Simulation summary

formula	symmetry	case	theory	ytterbium heat of solution [eV]	ΔH_sol(Yb) at saturation [eV]	lattice volume change per dissolved ytterbium atom [Å3]
C4MoTi4	I4/m	Yb at infinite dilution	r2SCAN	0.84	0.84	8.0